Computed values

gas-phase H⁺ formation via e⁻ + HF → F + H⁺ + 2e⁻ was studied in B2GP-PLYP-D3(BJ)//ωB97X-D3(BJ) (remark: not checked against measurements), where its 0 K thermochemical limit for the reaction equals 19.26 eV.

the gas-phase dissociative ionization e⁻ + InMe2(NMe3) → InMe(NMe3)⁺ + CH3 + 2 e⁻ was studied in r²SCAN-D4//ωB97X-D3(BJ) (remark: not checked against measurements), where its 0 K thermochemical limit for the reaction equals 7.49 eV.

the gas-phase dissociative electron attachment e⁻ + HfBr(NMe2)3 → Hf(NMe2)3⁻ + Br was studied in ωB97M-V//ωB97X-D3(BJ) (remark: not checked against measurements), where its 0 K thermochemical limit for the reaction equals 4.90 eV.

the gas-phase dissociative ionization e⁻ + Mo(NtBu)2H2 → Mo(NtBu)H2 + NtBu⁺ (rearranged) + 2 e⁻ was studied in ωB97M-V//ωB97X-D3(BJ) (remark: not checked against measurements; the double hybrid and the other functionals disagree), where its 0 K thermochemical limit for the reaction equals 10.88 eV.

Within B2GP-PLYP-D3(BJ)//ωB97X-D3(BJ), the gas-phase ion-pair formation e⁻ + AlCl2(OPh) → AlCl(OPh)⁺ + Cl⁻ + e⁻ (remark: not checked against measurements) is found to have a 0 K thermochemical limit for the reaction of 8.84 eV.

the gas-phase dissociative ionization e⁻ + SiMe3(CF3) → SiMe3 + CF3⁺ + 2 e⁻ was studied in PBE0-D3(BJ)//ωB97X-D3(BJ) (remark: not checked against measurements), where its 0 K thermochemical limit for the reaction equals 12.85 eV.

dissociative electron attachment to gas-phase ReO(OH) yielding O⁻ and Re(OH) was studied in PBE0-D3(BJ)//ωB97X-D3(BJ) (remark: not checked against measurements), where its 0 K thermochemical limit for the reaction equals 5.28 eV.

the gas-phase dissociative electron attachment e⁻ + SiCl3(NCO) → SiCl3 + NCO⁻ was studied in PBE0-D3(BJ)//ωB97X-D3(BJ) (remark: not checked against measurements), where its 0 K thermochemical limit for the reaction equals 1.53 eV.

Within CCSD(T)//ωB97X-D3(BJ), the gas-phase dissociative ionization e⁻ + ZrEtCl3 → ZrCl3⁺ + C2H5 + 2 e⁻ (remark: not checked against measurements) is found to have a 0 K thermochemical limit for the reaction of 10.73 eV.

dissociative attachment (e + In(SiH3) → SiH3⁻ + In, gas phase) was studied in PBE0-D3(BJ)//ωB97X-D3(BJ) (remark: not checked against measurements), where its 0 K thermochemical limit for the reaction equals 0.71 eV.

the gas-phase dissociative ionization e⁻ + GeHEt → GeEt⁺ + H + 2 e⁻ was studied in CCSD(T)//ωB97X-D3(BJ) (remark: not checked against measurements), where its 0 K thermochemical limit for the reaction equals 9.80 eV.

Within PBE0-D3(BJ)//ωB97X-D3(BJ), the YCl + O⁺ + 2e⁻ channel in the electron ionization of gas-phase YOCl (remark: not checked against measurements) is found to have a 0 K thermochemical limit for the reaction of 20.48 eV.

the gas-phase dissociative ionization e⁻ + SeMe(NHMe) → Se(NHMe)⁺ + CH3 + 2 e⁻ was studied in PBE0-D3(BJ)//ωB97X-D3(BJ) (remark: not checked against measurements), where its 0 K thermochemical limit for the reaction equals 10.38 eV.

the gas-phase dissociative electron attachment e⁻ + GeMe3I → GeMe3 + I⁻ was studied in r²SCAN-D4//ωB97X-D3(BJ) (remark: not checked against measurements), where its 0 K thermochemical limit for the reaction equals 0.13 eV.

Within r²SCAN-D4//ωB97X-D3(BJ), the gas-phase ion-pair dissociation e⁻ + Mg(CF3)Cl → Mg(CF3)⁺ + Cl⁻ + e⁻ (remark: not checked against measurements) is found to have a 0 K thermochemical limit for the reaction of 8.66 eV.

Within B2GP-PLYP-D3(BJ)//ωB97X-D3(BJ), the gas-phase dissociative ionization e⁻ + SiMe2(NMe2) → SiMe2⁺ + NMe2 + 2 e⁻ (remark: not checked against measurements) is found to have a 0 K thermochemical limit for the reaction of 10.60 eV.

Within B2GP-PLYP-D3(BJ)//ωB97X-D3(BJ), the gas-phase dissociative ionization e⁻ + GeHMeCl → GeMeCl⁺ + H + 2 e⁻ (remark: not checked against measurements) is found to have a 0 K thermochemical limit for the reaction of 10.53 eV.

electron-impact ion-pair formation from gas-phase Ta(SH)2 yielding Ta(SH)⁺ and SH⁻ was studied in PBE0-D3(BJ)//ωB97X-D3(BJ) (remark: not checked against measurements; a ground state's spin is unsure), where its 0 K thermochemical limit for the reaction equals 8.83 eV.

Within PBE0-D3(BJ)//ωB97X-D3(BJ), the gas-phase dissociative ionization e⁻ + Sn(OMe)3 → Sn(OMe)2 + OCH3⁺ (rearranged) + 2 e⁻ (remark: not checked against measurements) is found to have a 0 K thermochemical limit for the reaction of 8.49 eV.

Within B2GP-PLYP-D3(BJ)//ωB97X-D3(BJ), the gas-phase ion-pair formation e⁻ + Zr(NMe2)(OH) → Zr(NMe2)⁺ (rearranged) + OH⁻ + e⁻ (remark: not checked against measurements; a ground state's spin is unsure) is found to have a 0 K thermochemical limit for the reaction of 9.36 eV.

the gas-phase dissociative electron attachment e⁻ + Mo(NtBu)2Cl2 → Mo(NtBu)Cl2⁻ + NtBu was studied in r²SCAN-D4//ωB97X-D3(BJ) (remark: not checked against measurements; a ground state's spin is unsure), where its 0 K thermochemical limit for the reaction equals 3.11 eV.

Within B2GP-PLYP-D3(BJ)//ωB97X-D3(BJ), the gas-phase EI fragmentation YOCl + e⁻ → [YCl]⁺ + O + 2e⁻ (remark: not checked against measurements) is found to have a 0 K thermochemical limit for the reaction of 13.10 eV.

the gas-phase dissociative electron attachment e⁻ + InMe3(CO) → InMe3⁻ + CO was studied in B2GP-PLYP-D3(BJ)//ωB97X-D3(BJ) (remark: not checked against measurements), where its 0 K thermochemical limit for the reaction equals -0.01 eV.

Within CCSD(T)//ωB97X-D3(BJ), gas-phase RuF⁺ production via e⁻ + RuF(CO) → RuF⁺ + CO + 2e⁻ (remark: not checked against measurements) is found to have a 0 K thermochemical limit for the reaction of 10.19 eV.

Within CCSD(T)//ωB97X-D3(BJ), the gas-phase dissociative ionization e⁻ + MoMeCl4 → MoMeCl3⁺ + Cl + 2 e⁻ (remark: not checked against measurements; some of this molecule's thresholds have a large triples correction) is found to have a 0 K thermochemical limit for the reaction of 10.57 eV.

the gas-phase dissociative ionization e⁻ + InF3(thf) → InF2(thf) + F⁺ + 2 e⁻ (thf: tetrahydrofuran) was studied in B2GP-PLYP-D3(BJ)//ωB97X-D3(BJ) (remark: not checked against measurements), where its 0 K thermochemical limit for the reaction equals 22.08 eV.

the Se⁺ + S⁻ ion-pair channel in gas-phase electron–SeS collisions was studied in r²SCAN-D4//ωB97X-D3(BJ) (remark: not checked against measurements), where its 0 K thermochemical limit for the reaction equals 11.79 eV.

the ZrCl2Br + Cl⁺ + 2e⁻ channel in the electron ionization of gas-phase ZrCl3Br was studied in PBE0-D3(BJ)//ωB97X-D3(BJ) (remark: not checked against measurements), where its 0 K thermochemical limit for the reaction equals 17.83 eV.

Within PBE0-D3(BJ)//ωB97X-D3(BJ), the gas-phase dissociative electron attachment e⁻ + AsO(OH)2 → As(OH)2 + O⁻ (remark: not checked against measurements) is found to have a 0 K thermochemical limit for the reaction of 2.20 eV.

Within CCSD(T)//ωB97X-D3(BJ), the gas-phase EI fragmentation POCl3 + e⁻ → [POCl2]⁺ + Cl + 2e⁻ (remark: not checked against measurements) is found to have a 0 K thermochemical limit for the reaction of 12.51 eV.

the gas-phase dissociative ionization e⁻ + RhMe(CO)2 → Rh(CO)2⁺ + CH3 + 2 e⁻ was studied in B2GP-PLYP-D3(BJ)//ωB97X-D3(BJ) (remark: not checked against measurements; a ground state's spin is unsure), where its 0 K thermochemical limit for the reaction equals 10.26 eV.

Within B2GP-PLYP-D3(BJ)//ωB97X-D3(BJ), the gas-phase dissociative ionization e⁻ + Mo(iPr)F5 → MoF5 + iPr⁺ + 2 e⁻ (remark: not checked against measurements) is found to have a 0 K thermochemical limit for the reaction of 8.47 eV.